DFT results

Within PBEsol on rescaled r2SCAN geometries, a freestanding 0.62-nm-thick (010)-oriented thin film of orthorhombic TiSi₂ [Fddd] (a the smallest lattice constant and c the largest, thickness 9 atomic layers, Si outermost on each face with the cut 0.72 Å above the next Ti layer, ordered one-sided adsorption of 4.9 F atoms per square nanometer on top) is found to have a N(EF) per atom of the conductor of 0.334 states/(eV atom).